First-principles data

Formula; System; Method; Remark; Result
gas-phase dissociation nPrCHO → nPr + HCO; parent molecule: butanal; B2GP-PLYP-D3(BJ)//ωB97X-D3(BJ); not checked against measurements; bond dissociation energy at 0 K 3.43 eV
methylated a-SiO2 slab modeling SiOCH, bearing 2.8 Si-CH3 groups and 1.4 OH groups per nm²; reaction Ru(acac)2(CO)2 → Ru(acac)2(CO)* + CO (Ru(acac)2(CO)2 = bis(acetylacetonato)dicarbonylruthenium), A = 1.45 nm² per cell; r2SCAN+rVV10; "one patch of a glass that a learned potential made; the slab may have a lower form"; length of the new Ru-O bond in the product 2.32 Å
180° domain boundary on (10-10) in wurtzite AlN; m-plane IDB*, -3% basal-plane biaxial strain; r2SCAN+rVV10; not checked against measurements; "wall energy 292.6 mJ/m²; barrier for the whole wall to move one step 737.1 mJ/m²; field that removes the barrier for the whole wall to move at 0 K 36 MV/cm; change in polarization across the wall 299.5 μC/cm²"
the reaction SiClCH3* → CH3* + SiCl* on Ni/Si-terminated NiSi(111); -; RPBE//rev-vdW-DF2; -; activation barrier from the adsorbed reactant 1.26 eV